Crystal  Case  Theory  Remark  Result
N_O-H complex near the a-HfO2/a-InGa3Zn2O8 interface  6.4 Å deep in a-InGa3Zn2O8, measured from interface 1  TASK  one site in one model; a metastable level in HSE06; the passivant doesn't stay bonded at the defect; its depth differs with its charge; the same calculation in HSE06 missed its lab check  transition level above valence band of amorphous InGa3Zn2O8 (+1/0) 0.05 eV
O-vacancy defect near the interface of an amorphous Al2O3 film on amorphous InGa3Zn2O8  at a depth of 0.8 Å in amorphous InGa3Zn2O8 from interface 2, with 1 Al and 2 Ga nearest neighbors  HSE  one site in one model; one charge is only metastable; the glass itself may hold the carrier; a lower structure may be missing; this method missed its lab check  transition level above valence band of amorphous InGa3Zn2O8 (+2/0) 3.79 eV; transition level below conduction band of amorphous InGa3Zn2O8 (+2/0) -0.93 eV; transition level above valence band of amorphous Al2O3 (+2/0) 3.41 eV; transition level below conduction band of amorphous Al2O3 (+2/0) 2.02 eV